Calculations on solid Re(C5HMe4)O3 (C5HMe4 has SMILES Cc1c(C)c(C)[cH-]c1C) (molecular crystal, space group P21/c) with rev-vdW-DF2 yield an average length of the Re–O bonds of 1.758 Å, an average length of the Re–C bonds of 2.408 Å, a shortest H···H contact between neighboring molecules of 2.20 Å, a closest approach of oxygen and hydrogen atoms in different molecules of 2.50 Å, a closest approach of oxygen and carbon atoms in different molecules of 3.17 Å and a closest approach of rhenium and carbon atoms in different molecules of 3.85 Å.